First-principles data

Within r2SCAN+rVV10 shifted to the HSE06 gap, K$_{4}$Np$_{3}$S$_{8}$Sc [R-3m, No. 166] is found to have a refractive index at 589 nm (across c) of 3.16 and a refractive index at 589 nm (along c) of 2.26.

Within r2SCAN+U shifted to the HSE06 gap, Cl$_{8}$Cu$_{2}$LiU [P-1, No. 2] is found to have a refractive index at 589 nm (at 45° from c) of 1.74, a refractive index at 589 nm (at 44° from a) of 1.77 and a refractive index at 589 nm (at 44° from b) of 1.87.